Q: What does r2SCAN+rVV10 give for monoclinic AlInN<sub>2</sub> (Cm, no. 8) (remark: doubtful: it includes the strain energy of another functional's geometry)?
A: The energy of mixing from InN and AlN in the P63mc structure is 85.02 meV/atom.